| Compound | Case | Theory | Remark | Stable charge with the Fermi level at the VBM of GaAs [e] | Stable charge with the Fermi level at the CBM of GaAs [e] |
|---|---|---|---|---|---|
| interstitial O near the interface of Al2O3 on Ga-terminated GaAs(001) | 1.0 Å into the amorphous Al2O3 from interface 2, the lower cation-terminated (001) face of GaAs against Al2O3, bonded to 1 Al + 2 Ga at charge +2, bonded to 1 Al + 2 Ga at charge -2 | TASK | one site in one model; shallow levels aren't counted; includes a wider rearrangement of the stack; the defect moves or rebonds away from this site; its depth differs with its charge | 2 | -2 |